With r2SCAN ΔSCF on r2SCAN+rVV10 geometries, we obtain for a C atom (bonded to 2 H, O and C) of intact adsorbed BuOH on HfO2 (amorphous, 6.7 surface OH per nm²) (adsorbate coverage of 0.84 per nm²) (remark: its lab check passed, but had no case like this; one small patch, and a learned potential made the glass) a core-level C 1s binding energy (from the vacuum level of the adsorbate-free surface, calibrated to one measured line) of 291.36 eV.
Calculations on a 3-atom Mo cluster on bare RuAl(110) (unreacted with the surface) with PBEsol (remark: the same calculation in r2SCAN+rVV10 missed its lab check) yield an energy of the heaped or upright form less the flat-lying form of 2.30 eV.
Calculations on an O atom (neighbours Zn at 1.98 Å (which has 4 O), Zn at 1.99 Å (4 O), Zn at 2.13 Å (4 O), Zn at 2.15 Å (4 O); H at 2.27 Å; 2.27 Å from the defect) at interstitial H (charge 0; as H on metal; nearest metals Zn at 1.7 Å, Zn at 1.8 Å, Zn at 2.4 Å, Zn at 2.7 Å and Zn at 3.4 Å) in amorphous Ga-Zn oxide (Ga:Zn = 1:5) with LAK on r2SCAN geometries (remark: a learned potential made the glass; the structure isn't a minimum in HSE06; this form is never the stable one in HSE06) yield an isotropic ¹⁷O hyperfine coupling of -43.1 MHz, a principal ¹⁷O hyperfine value (smallest in size) of -21.8 MHz, a principal ¹⁷O hyperfine value (middle in size) of -22.0 MHz and a principal ¹⁷O hyperfine value (largest in size) of -85.7 MHz.
Calculations on the ligand redistribution MoOCl4(g) + SiH2I2(g) → MoOCl3I(g) + SiH2ClI(g) with CCSD(T)//ωB97X-D3(BJ) (remark: not checked against measurements; its basis overbinds saddles with such heavy atoms, so the barrier is probably too low) yield an activation enthalpy at 298 K (from separated reactants, singlet path) of 63.1 kJ/mol.
Calculations on an O atom (bonded to 3 Ga; 3.39 Å from the defect) at interstitial H (charge +1; as a hydroxyl; nearest metals Ga at 2.3 Å, Ga at 2.3 Å, Ga at 2.8 Å, Ga at 2.8 Å and Ga at 3.2 Å) in non-crystalline Ga2O3 with r2SCAN (remark: not checked against measurements; a learned potential made the glass; without the cell's charged background, about 0.2 eV higher per unit of positive charge; with the core hole its sign may differ) yield an initial-state O 1s binding-energy shift (relative to its element's mean in the defect-free film) of 0.43 eV and an initial-state O 1s binding-energy shift (relative to the same atom without the defect) of 0.13 eV.
Calculations on gaseous AsEt⁻ (doublet, anion of: ethylarsenic) with ωB97X-D3(BJ) yield a zero-point energy of 1.738 eV, a lowest harmonic wavenumber of 234 cm-1 and a highest harmonic wavenumber of 3110 cm-1.
Calculations on an indium–phosphorus divacancy (VIn–VP) in InP (spin-1/2 center with charge +1, near-Cs symmetry) with DD-PBE0 on HSE06 geometries yield a net spin on all the In atoms of 0.05 electrons and a net spin on all the P atoms of 0.95 electrons.
With r2SCAN+rVV10//rev-vdW-DF2, we obtain for the MoO2I2 adsorbate on Mo(110) (remark: the same calculation in rev-vdW-DF2 missed its lab check) an adsorption energy (negative if bound) of -7.00 eV and a formation energy (against Mo(s), HI(g), H2O(g) and H2(g)) of -7.41 eV.
With RPBE on r2SCAN+rVV10 geometries, we obtain for a short-circuited TiN(111)/Hf0.5Zr0.5O2(001)/TiN(111) capacitor with a polar Pca2_1 film and Ti-terminated electrodes (abrupt-interface monodomain model, ordered alloy 8 cation planes thick, TiN (rock salt) epitaxially strained to the film, P vs. cubic fluorite, added N coverage of 1/2 per outermost cation at the upper interface, P toward the lower interface) (remark: not checked against measurements; the film became distorted at an interface; the reference film became distorted at an interface) a shift of the top interface's electron barrier from the stoichiometric interface's of 0.27 eV.
With ωB97M-V//r2SCAN+rVV10 with a CCSD(T) cluster correction, we obtain for the reaction O-H* + GaMe3 → O-GaMe2* + CH4 (first ligand exchange) on Ge(100)-(2×1) with OH-Ge-Ge-H dimers, all oriented the same way along the row (1.28 nm² slab cell) (remark: r2SCAN+rVV10 missed its lab check on barriers) an activation barrier (from the adsorbed state) of 1.22 eV, a transition-state energy (relative to the separated reactants) of 0.11 eV, a reverse barrier (from the adsorbed products) of 1.66 eV and an overall barrier (largest rise from any state to a later one, desorption included) of 1.22 eV.
Calculations on polar orthorhombic (Pca21) HfO2 with Zr on 25% of the cation sites, with the dopants filling adjacent cation planes in turn, normal to the polar phase's c axis (stress-free, Hf24Zr8O64 cell, uniform polarization reversal through the tetragonal structure) with PBEsol (remark: the same calculation in r2SCAN+rVV10 missed its lab check; real films switch at far lower fields) yield an intrinsic coercive field from the path's steepest slope (forward) of 16.3 MV/cm and an intrinsic coercive field from the path's steepest slope (backward) of 16.2 MV/cm.
With transition-state theory on r2SCAN+rVV10, we obtain for the reaction C4H10O3P* + H* → BuPO3H2 at a full inhibitor layer of butylphosphonic acid (bound by BuPO3H2 + OH* → PC4H10O3* + H2O; 3.4 per nm²) on a-SiO2 with an OH site density of 4.1 sites/nm² (lateral cell area: 1.45 nm²) (remark: this method missed its lab check on layers' densities and losses; one patch of a glass that a learned potential made; other bonds change too; the loss may only thin the layer; the slab has a lower form) a log10 of the net rate per site in s⁻¹, ignoring competing reactions (150 °C) of -23.8, a log10 of the net rate per site in s⁻¹, ignoring competing reactions (250 °C) of -15.2, a log10 of the net rate per site in s⁻¹, ignoring competing reactions (350 °C) of -9.4 and a log10 of the net rate per site in s⁻¹, ignoring competing reactions (450 °C) of -5.2.
With r2SCAN+rVV10, we obtain for a single W adatom on the Ru(0001) surface whose outermost layer is one-quarter Mn (remark: not checked against measurements; the added element's arrangement is assumed) a hopping diffusion barrier in the easiest direction of 1.433 eV.
With RPBE ΔSCF on r2SCAN+rVV10 geometries, we obtain for a Ge atom (in GeH3; bonded to 3 H, and to 2 Ni of the surface) of reacted GeH4 (split into GeH3 (on Ni) and H (on Ni)) on pristine NiAl(110) (adsorbate coverage of 1.08 per nm²) (remark: its lab check passed, but had no case like this; a 3p hole stands in for the 3d one; other products may be lower) a core-level Ge 3d5/2 binding energy (from the Fermi level, calibrated to one measured line) of 29.56 eV.
With LAK on r2SCAN geometries, we obtain for InAs (F-43m) with Ge on 6.25% of the As sites (1.1×10²¹ cm⁻³) (periodic array of neutral dopants, at the undoped r2SCAN+rVV10 lattice, no spin-orbit coupling) (remark: the same calculation in HSE06 missed its lab check) a rise of the absorption edge (undoped host with as many holes in rigid bands) of 0.534 eV, an optical effective mass (undoped host with as many holes in rigid bands) of 0.516 m_e and a unscreened plasma energy (undoped host with as many holes in rigid bands) of 1.72 eV.
With PBEsol, we obtain for a 3-atom Sb cluster on Si(111), with one CH3 on each top Si atom (unreacted with the surface) (remark: the same calculation in r2SCAN+rVV10 missed its lab check; may include a change of the surface itself) an energy of the heaped or upright form less the flat-lying form of 0.03 eV.